compound & space group & system & theory & remark & cell spin magnetic moment [Bohr magnetons] & largest single-site spin moment (m_max) [Bohr magnetons] \\
\hline
indium gallium arsenide (In2Ga5As7) & P1, no. 1 & neutral arsenic monovacancy (V_As) (site 7 of 7), 28-site supercell & DFT-r2SCAN & doubtful: the moment doesn't fit the electron count, so bands are partly filled on this k-mesh & 0.830 & 0.077 \\
YScB2O6 & R-3, no. 148 & neutral boron monovacancy (V_B), 40-site supercell & r2SCAN+rVV10 & - & 3 & 0.552 \\
WMoSe2Te2 & P3m1, no. 156 & neutral selenium on the molybdenum site (Se_Mo), 24-site supercell & DFT (LDA) & doubtful: the moment doesn't fit the electron count, so bands are partly filled on this k-mesh & 0.636 & 0.149 \\
In4AlGaP4As2 & P2, no. 3 & tin incorporated on the arsenic sublattice (Sn_As), substituted fraction x = 1/4 & revPBE & doubtful & 0.317 & 0.109 \\
magnesium zinc oxide (MgZn2O3) & C2/m, no. 12 & neutral zinc monovacancy (V_Zn) (site 2 of 2), 24-site supercell & DFT (LDA) & doubtful: the moment doesn't fit the electron count, so bands are partly filled on this k-mesh & 1.002 & 0.087 \\
TiSiC2 & Cm, no. 8 & arsenic incorporated on the carbon sublattice (As_C) (site 3 of 10), substituted fraction x = 1/20 & DFT-PBEsol & doubtful: the moment doesn't fit the electron count, so bands are partly filled on this k-mesh & 0.893 & 0.174 \\
Zn2SiO4 & I-42d, no. 122 & neutral lithium at an interstitial site (Li_i), 28-site supercell & DFT (LDA) & doubtful & 0.001 & 0.000 \\
Al7P2As5 & R3m & neutral P vacancy (site 1 of 2), 56-atom cell & LAK & doubtful: the moment doesn't fit the electron count, so bands are partly filled on this k-mesh & 0.778 & 0.064 \\
Cd4S3Te & P3m1 & Sb substituting for S (site 2 of 3), 1 in 12 & DFT-HSE06 & doubtful & 0.000 & 0.000 \\
InAl3Sb2As2 & C2, no. 5 & sulfur incorporated on the antimony sublattice (S_Sb), substituted fraction x = 1/8 & DFT-PBEsol & doubtful & 0.331 & 0.025 \\
aluminum selenide (Al2Se3) & R3, no. 146 & antimony incorporated on the selenium sublattice (Sb_Se) (site 2 of 4), substituted fraction x = 1/24 & DFT-PBEsol & - & 0.994 & 0.072 \\
indium gallium nitride (In2GaN3) & P3m1, no. 156 & neutral gallium monovacancy (V_Ga) (site 1 of 2), 36-site supercell & rSCAN & - & 2.943 & 0.494 \\
titanium oxide (TiO2) & Fd-3m, no. 227 & chlorine incorporated on the oxygen sublattice (Cl_O), substituted fraction x = 1/16 & DFT-r2SCAN & - & 1 & 0.322 \\
potassium lithium hafnium nitride (KLiHfN2) & Pmm2, no. 25 & neutral lithium monovacancy (V_Li), 30-site supercell & DFT (LDA) & - & 0.956 & 0.093 \\
ordered In0.75Ga0.25N & P3m1, no. 156 & neutral nitrogen monovacancy (V_N) (site 2 of 4), 32-site supercell & DFT-PBE & doubtful & 0.121 & 0.005 \\
GeSi2 & P3m1, no. 156 & aluminum incorporated on the germanium sublattice (Al_Ge) (site 2 of 2), substituted fraction x = 1/8 & DFT-PBE & doubtful & 0.196 & 0.012 \\
Ga3As2Sb & Cm, no. 8 & neutral antimony on the gallium site (Sb_Ga) (next to 2 As and 2 Sb), 30-site supercell & PBEsol0 & - & 0.000 & 0.000 \\
SnGeSi2O8 & C2/m, no. 12 & neutral silicon monovacancy (V_Si), 36-site supercell & WC & doubtful: the moment doesn't fit the electron count, so bands are partly filled on this k-mesh & 3.884 & 0.587 \\
LiOH & P4/nmm, no. 129 & palladium incorporated on the lithium sublattice (Pd_Li), -1% biaxial strain in the (001) plane, 1/8 doping & DFT-PBE & - & 1 & 0.691 \\
GeS2 & C2/m, no. 12 & aluminum incorporated on the germanium sublattice (Al_Ge), substituted fraction x = 1/12 & r2SCAN+D3(BJ) & - & 0.991 & 0.100 \\
MgZnO2 & Cm & Ni substituting for Zn (site 1 of 4), 25% Ni & DFT-r2SCAN & - & 2 & 1.687 \\
β-Si3N4 & - & neutral nitrogen monovacancy (V_N) (site 2 of 2), 28-site supercell & DFT-PBEsol & - & 1 & 0.107 \\
yttrium scandium indium nitride (YSc2InN4) & I4/mmm, no. 139 & neutral nitrogen monovacancy (V_N) (next to 1 In, 4 Sc and 1 Y), 32-site supercell & DFT-HSE06 & doubtful & 0.241 & 0.017 \\
InAlBN3 & Cm, no. 8 & neutral boron monovacancy (V_B) (next to 3 N), 36-site supercell & DFT-PBEsol & doubtful: the moment doesn't fit the electron count, so bands are partly filled on this k-mesh & 1.668 & 0.485 \\